Computed values

GGA-PBE predicts that Co<sub>5</sub>PtNi<sub>4</sub> intermetallic (space group P3m1, No. 156) (remark: doubtful: it includes the strain energy of another functional's geometry) has a ΔE<sub>f</sub> of 0.05 eV per atom.
GGA-PBE predicts that In5P4As (space group R3m) (-1.5% biaxial strain in the (0001) plane) has a volume of 26.5 Å³/atom.
GGA-PBEsol predicts that Ge<sub>3</sub>Hf<sub>3</sub>N<sub>8</sub> (space group R-3m, No. 166) has a computed bandgap of 0.00 eV.
GGA-PBEsol predicts that Ga3P2N (space group Cc) (+1% uniaxial strain along [100]) has a computed bandgap of 1.01 eV.
RPBE gives MnFeNi2 (space group P4/mmm) (-3% biaxial strain in the (001) plane) a volume of 11.5 Å³/atom.
GGA-PBEsol gives ordered Sn<sub>1.5</sub>Si<sub>3.5</sub>C (space group P3m1, No. 156) (at a pressure of 6 GPa) a ΔV/V<sub>0</sub> of -6.906 %.
PBE+D3 predicts that the lithium barium phosphide LiBaP (space group P-6m2, No. 187) (cell parameters taken from LiBaAs) has a computed minimum direct energy gap of 0.765 eV.
PBEsol+D3 predicts that the magnesium cadmium zinc oxide MgCdZn<sub>2</sub>O<sub>4</sub> (space group Amm2, No. 38) has an aggregate shear-wave velocity V<sub>S</sub> of 2.059 km/s and a Debye temperature from elastic constants of 294.5 K.
GGA-PBEsol predicts that ClMn<sub>2</sub>P (space group P3m1, No. 156) (FM spin arrangement) has a volume of 16.1 Å³/atom.
SCAN gives FeCo<sub>3</sub> intermetallic (space group Cmmm, No. 65) a magnetization M of 2.02 μB/atom.
AM05 predicts that the silver chromium sulfide AgCrS<sub>2</sub> (space group C2/m, No. 12) (+2.4% (001) biaxial strain, out-of-plane dimension fixed) has a magnetization M of 0.00 μB/atom.
GGA-PBEsol gives Mn<sub>2</sub>PtPd intermetallic (space group Pmmm, No. 47) a volume of 13.9 Å³/atom.